Calculated properties

According to DFT (r2SCAN), a monoclinic CuZr2(010) slab [C2/m] has an E_vac − E_F of 3.3 eV. At the DFT (r2SCAN) level, a delafossite O2PdRh(10-11) slab shows an E_vac − E_F of 5.6 eV. At the DFT (r2SCAN) level, the (001) surface of Nd2MnN3 [Immm] shows an E_vac − E_F of 2.9 eV. At the DFT (r2SCAN) level, a hexagonal Pd2SrZn3(10-10) slab [P6/mmm] shows an E_vac − E_F of 2.5 eV. At the DFT (r2SCAN) level, a hexagonal N2SnZr3(10-12) slab [P6_3/mmc] shows an E_vac − E_F of 3.4 eV. According to DFT-PBEsol, a Cu3Au-type Ir3V(110) slab has an E_vac − E_F of 4.8 eV. At the DFT-PBEsol level, the (130) surface of Lu2NiIn2Sn4 [Cmmm] (no spin) shows an E_vac − E_F of 4.2 eV. According to DFT (r2SCAN), a cubic GaRu2V(311) slab [Fm-3m] has an E_vac − E_F of 4.2 eV. At the DFT (r2SCAN) level, the (10-1) surface of MgTi5N6 [C2/m] shows an E_vac − E_F of 2.6 eV. According to DFT (r2SCAN), a tetragonal Cu2La2Sn(211) slab [P4/mbm] has an E_vac − E_F of 3.2 eV. At the DFT (r2SCAN) level, a tetragonal CaIr2Zr2(103) slab [I4/mmm] shows an E_vac − E_F of 3.1 eV. According to DFT (LDA), a tetragonal GeZr2(332) slab [I4/mcm] has an E_vac − E_F of 4.2 eV. At the DFT (r2SCAN) level, the (331) surface of MgTiAu2 [Fm-3m] shows an E_vac − E_F of 4.0 eV. According to DFT (r2SCAN), a tetragonal dicobalt boride(111) slab [I4/mcm] has an E_vac − E_F of 4.7 eV. According to DFT (r2SCAN), a C15 TaV2(210) slab [Fd-3m] has an E_vac − E_F of 3.8 eV. At the DFT (r2SCAN) level, a monoclinic LiSnTe2(001) slab [C2/c] shows an E_vac − E_F of 4.9 eV. At the DFT (r2SCAN) level, a cubic Cu4LiZr(110) slab [F-43m] shows an E_vac − E_F of 4.3 eV. At the r2SCAN+rVV10 level, a tetragonal MoO6Rh2(100) slab [P4_2/mnm] shows an E_vac − E_F of 6.0 eV. At the DFT (r2SCAN) level, a cubic BiLiRh2(221) slab [Fm-3m] shows an E_vac − E_F of 3.9 eV. According to DFT (r2SCAN), a tetragonal AlCuPt2(112) slab [P4/mmm] has an E_vac − E_F of 4.8 eV. At the r2SCAN+rVV10 level, a rhombohedral Ag2SeTe2(11-1) slab [R-3m] shows an E_vac − E_F of 5.2 eV. According to DFT (r2SCAN), the (11-22) surface of Ti5Si3 [P63/mcm] has an E_vac − E_F of 3.9 eV. In the lab, Ti5Si3 (P63/mcm) shows a work function of 3.71 eV. According to DFT (r2SCAN), a tetragonal BiPt2Y5(001) slab [I4/mcm] has an E_vac − E_F of 3.7 eV. At the DFT (r2SCAN) level, a tetragonal CoFePt2(111) slab [P4/mmm] shows an E_vac − E_F of 5.0 eV.